Q: What does r2SCAN+SOC give for CaSc4Se5 (C2/m)?
A: The DOS within ~0.4 eV of EF is 0.480 states/eV per atom.

Task: estimate the HSE06 result for an arsenic-for-silicon substitution in gadolinium iridium silicide (GdIr2Si2) (I4/mmm, No. 139) (1 in 10) (remark: not the ground state).
Answer: DOS within ~0.4 eV of EF 0.250 states/eV per atom, spin polarisation of the electronic states near the Fermi level 5.14 %, M_tot per cell 35.84 μ_B and largest local magnetic moment (spin contribution) 7.111 μ_B

Q: What does PBEsol give for ZrNiSi (Imm2)?
A: The DOS within ~0.4 eV of EF is 0.580 states/eV per atom.

Q: What does OFR2 give for an arsenic-for-silicon substitution in Sc2SiTe (R-3m, No. 166) (1 in 7)?
A: The DOS within ~0.4 eV of EF is 0.218 states/eV per atom.

Task: estimate the PBEsol result for palladium boride (Pd7B3) (P63mc, No. 186).
Answer: DOS within ~0.4 eV of EF 0.343 states/eV per atom

Task: estimate the rev-vdW-DF2 result for tantalum silicide (TaSi2) (P3212, No. 153).
Answer: DOS within ~0.4 eV of EF 0.296 states/eV per atom

Task: estimate the PBEsol result for Ge substituting for Ga in Ir2ZnGa (Fm-3m) (1 in 8).
Answer: DOS within ~0.4 eV of EF 0.272 states/eV per atom

Task: estimate the HSE06 result for In substituting for Ti (12-fold site) in Ti5Se4 (I4/m) (1 in 15).
Answer: DOS within ~0.4 eV of EF 0.477 states/eV per atom

Q: What does HSEsol give for W2TiMoTe8 (P3m1)?
A: The DOS within ~0.4 eV of EF is 0.122 states/eV per atom.

Q: What does PBEsol give for NbFeNiGa intermetallic (F-43m, No. 216)?
A: The DOS within ~0.4 eV of EF is 0.709 states/eV per atom, the spin polarisation of the electronic states near the Fermi level is 1.34 % and the largest local magnetic moment (spin contribution) is 1.109 μ_B.

Q: What does PBEsol give for neutral antisite gold on the copper sublattice in CuAuSn intermetallic (F-43m, No. 216) (24-atom cell)?
A: The DOS within ~0.4 eV of EF is 0.344 states/eV per atom.

Task: estimate the r2SCAN+SOC result for an antimony-for-arsenic substitution in Al2PAs (R-3m, No. 166) (25% Sb).
Answer: DOS within ~0.4 eV of EF 0.246 states/eV per atom

Q: What does BEEF-vdW give for Nb4Pd8TlInGa2 (Fmmm, No. 69)?
A: The DOS within ~0.4 eV of EF is 0.669 states/eV per atom.

Q: What does r2SCAN+SOC give for Au3Ag8 intermetallic (C2/m, No. 12)?
A: The DOS within ~0.4 eV of EF is 0.254 states/eV per atom.

Q: What does PBEsol give for Ni6Cu4AlGa (C2/m)?
A: The DOS within ~0.4 eV of EF is 0.505 states/eV per atom.

Q: What does LDA give for neutral hydrogen in an interstitial position in zirconium antimonide (ZrSb) (Cmcm, No. 63) (36-atom cell)?
A: The DOS within ~0.4 eV of EF is 0.589 states/eV per atom.